DFT results

Compound	System	Method	Remark	ΔE vs. 0.75 SrTiO3 (perovskite) + 0.25 BiScO3 (perovskite) [meV per formula unit]
perovskite SrTiO3:Bi,Sc (2 Bi_Sr + 2 Sc_Ti per 8 f.u.)	one quasi-random cell, stress-free	DFT (LDA)	not checked against measurements	85.7